Simulation summary

| compound | symmetry | system | functional | computed VBM–CBM gap [eV] |
|---|---|---|---|---|
| orthorhombic Ga$_8$C$_4$S$_2$TeSe | Imm2 | same cell size and shape as Sc$_8$C$_4$S$_2$TeSe | HSE06 hybrid DFT | 0.00 |